Calculated properties

DD-PBE0 on HSE06 geometries run on 4H-SiC, Mo_i, 4H polytype, charge +1, spin 1/2, about C3v symmetry, nucleus: Si with 4 C at 1.86 to 1.89 Å, 4.91 Å from the atom with the most spin, mean of 3 alike finished: net spin on the atom (in its Voronoi cell) = 0.002 electrons
HSE06 run on baddeleyite-type HfO2, Zr_Hf-Sc_Hf, charge 0, spin 1/2, about C1 symmetry, nucleus: Sc with 7 O at 2.06 to 2.33 Å, part of the defect, 2.19 Å from the atom with the most spin finished: net spin on the atom (in its Voronoi cell) = -0.009 electrons, net s spin on the atom (in its PAW sphere) = -0.001 electrons, net p spin on the atom (in its PAW sphere) = -0.002 electrons, net d spin on the atom (in its PAW sphere) = -0.009 electrons